Calculations on CoTi$_2$Se$_4$ [C2/m, No. 12] (temperature: 600) with self-consistent phonons (a learned potential corrected by r2SCAN, on DFT's structure as the potential relaxed it when warm) yield a lowest static frequency in the superlattice at 600 K by SCPH in a potential corrected to r2SCAN of 37 cm⁻¹, a static frequency of the softest mode that doubles the cell at 600 K by SCPH in a potential corrected to r2SCAN of 45 cm⁻¹, a static frequency of the lowest optical mode at Γ at 600 K by SCPH in a potential corrected to r2SCAN of 92 cm⁻¹, an anharmonicity σ, with zero-point motion, at 600 K by SCPH in a potential corrected to r2SCAN of 0.35, a volume at 600 K by SCPH in a potential corrected to r2SCAN of 19.64 Å³ per atom and a vibrational free energy at 600 K by SCPH in a potential corrected to r2SCAN of -157.5 meV per atom.